First-principles data

According to GAM, scheelite-type VLuO4 [I4_1/a, tetragonal] (remark: doubtful: it includes the strain energy of another functional's geometry) has a formation energy from the elements of -2.5 eV/atom.
At the r2SCAN level, Rh2Cr [P6_3/mmc, hexagonal] shows a calculated band gap of 0.0 eV.
At the SCAN+rVV10 level, Al5PAs3Sb [Imm2] (remark: doubtful) shows a me* of 0.35 m0.
According to r2SCAN, ZrNiAl-type SnPdLa has a cell volume per atom of 24 Å³/atom.